First-principles data

When cubic LaAu4Zn (#216) is calculated with GGA-PBEsol, the B_0 is 118 GPa.
We ran PET-OMat-S (machine-learned potential) on monoclinic Ag2Pb2Se3 (#12) and found that its B_0 is 25 GPa.
When hexagonal close-packed Pb (C2/m starting geometry) is calculated with HSE12s, the average DOS within approximately ±0.2 eV of the Fermi level is 0.477 states/eV per atom and the average electron speed at the Fermi level is 13.23 10⁵ m/s.
We ran HSE on rhombohedral Si2Cl (#166) and found that its computed bandgap is 1.80 eV.